{"compound": "Na5CuSb2", "space_group": "R-3m", "system": "carriers: holes, per-atom: 0.05", "method": "r2SCAN", "superconducting critical temperature T_c at a hole concentration of 0.05 per atom in r2SCAN [K]": 0.0, "r2SCAN superconducting transition temperature from anisotropic theory with 0.05 holes per atom [K]": 0.0, "r2SCAN electron-phonon coupling constant λ at a doping of 0.05 holes per atom": 0.19, "Allen–Dynes log-average phonon frequency (0.05 holes/atom, r2SCAN) [meV]": 10.4}
{"compound": "BeCN2", "space_group": "Cmc2_1", "system": "carriers: holes, per-atom: 0.05", "method": "r2SCAN", "superconducting critical temperature T_c at a hole concentration of 0.05 per atom in r2SCAN [K]": 2.3, "r2SCAN superconducting transition temperature from anisotropic theory with 0.05 holes per atom [K]": 3.1, "r2SCAN electron-phonon coupling constant λ at a doping of 0.05 holes per atom": 0.42, "Allen–Dynes log-average phonon frequency (0.05 holes/atom, r2SCAN) [meV]": 45.9}
{"compound": "MgGe3Te4", "space_group": "R3m", "system": "carriers: holes, per-atom: 0.05", "method": "r2SCAN", "superconducting critical temperature T_c at a hole concentration of 0.05 per atom in r2SCAN [K]": 0.6, "r2SCAN superconducting transition temperature from anisotropic theory with 0.05 holes per atom [K]": 0.6, "r2SCAN electron-phonon coupling constant λ at a doping of 0.05 holes per atom": 0.43, "Allen–Dynes log-average phonon frequency (0.05 holes/atom, r2SCAN) [meV]": 9.4}
{"compound": "AlSb", "space_group": "P4_2/mnm", "system": "carriers: holes, per-atom: 0.05", "method": "r2SCAN", "superconducting critical temperature T_c at a hole concentration of 0.05 per atom in r2SCAN [K]": 0.0, "r2SCAN superconducting transition temperature from anisotropic theory with 0.05 holes per atom [K]": 0.0, "r2SCAN electron-phonon coupling constant λ at a doping of 0.05 holes per atom": 0.30, "Allen–Dynes log-average phonon frequency (0.05 holes/atom, r2SCAN) [meV]": 13.2}